HSE06 at r2SCAN's lattice predicts that Mo_In-N_O in bixbyite In2O3 [Ia-3] (charge +2, C1 symmetry, local vibrational mode: the highest of 4 found about its light atoms, mainly a stretch of Mo-N) (remark: its lab check passed, but had no case like this) has a mode frequency (harmonic) of 963 1/cm.
r2SCAN+rVV10 predicts that the reaction Si-O + HCl → Si-Cl + H-O of one molecule with one Si-O bond in a-Si4O5N2 (for one representative 1.64 Å Si–O bond, attacked Si coordinated by 3 O and 1 N, leaving O by 2 Si, Si–O–Si angle 117°) (remark: a learned potential made the glass) has a ZPE correction to the energy of the reactant complex (relative to the isolated molecule and pristine glass) of 0.07 eV, a zero-point energy correction to the transition-state energy relative to the free gas and the empty glass of 0.05 eV and a ZPVE contribution to the reaction energy ΔE_r (w.r.t. the gas-phase reactant and guest-free glass) of 0.15 eV.